Computed values

orthorhombic ordered Rb0.8K0.2I [Immm], neutral I vacancy (site 1 of 3), 30-atom cell
functional: DFT (r2SCAN)
mean radial shift ⟨Δr⟩ of the defect's first neighbours (negative if inward): -0.030 Å
maximum host-atom displacement Δr_max: 0.089 Å

Ca2PdAl3 [R-3m], neutral Al vacancy, 24-atom cell
functional: DFT (r2SCAN)
mean radial shift ⟨Δr⟩ of the defect's first neighbours (negative if inward): 0.059 Å
maximum host-atom displacement Δr_max: 0.147 Å

tetragonal LaCoC [P42/mmc], neutral Co vacancy, 24-atom cell
functional: DFT (r2SCAN)
mean radial shift ⟨Δr⟩ of the defect's first neighbours (negative if inward): 0.107 Å
maximum host-atom displacement Δr_max: 0.107 Å

triclinic Zr2Pd3Te10 [P-1], neutral Zr vacancy, 30-atom cell
functional: rVV10
mean radial shift ⟨Δr⟩ of the defect's first neighbours (negative if inward): -0.146 Å
maximum host-atom displacement Δr_max: 0.761 Å